Q: What does r2SCAN+U+rVV10 give for orthorhombic NiCl2 (Pnnm, No. 58)?
A: The volumetric mass density is 3.79 g/cm^3 and the formation energy with respect to competing phases is 60 meV/atom.
When NiCl2 (R-3m) is measured, the density is 3.55 g/cm³.